{"formula": "NaSbP2S6", "sg": "No. 4", "xc": "HSE06", "computed band gap [eV]": 2.97}
{"formula": "CaSnO3", "sg": "No. 161", "xc": "r2SCAN, of the electrons alone, at long wavelengths", "refractive index": 1.975, "birefringence": 0.027}
{"formula": "AcBO3", "sg": "No. 186", "xc": "HSE06", "computed band gap [eV]": 6.00}
{"formula": "La2PtO2", "sg": "No. 164", "case": "temperature: 300", "xc": "Boltzmann equation in PET-MAD (on a structure that the potential relaxed and DFT didn't)", "free path beyond which half of the heat is carried at 300 K by the Boltzmann equation in a learned potential [nm]": 31.0}
{"formula": "NaMgSb", "sg": "P4/nmm", "xc": "r2SCAN+rVV10", "computed Kane energy of the transition across the least direct gap [eV]": 0.59, "computed height of the onset of absorption above the band gap [eV]": 0.51}
{"formula": "Zn2NiGeO5", "sg": "No. 8", "xc": "r2SCAN", "computed band gap [eV]": 1.63}
{"formula": "Rb2ZrAs2", "sg": "No. 72", "xc": "r2SCAN+rVV10", "remark": "without LO-TO splitting", "top optical phonon [cm-1]": 295}
{"formula": "Tl2BaMo2O8", "sg": "No. 166", "xc": "r2SCAN", "energy of formation [eV/atom]": -2.17}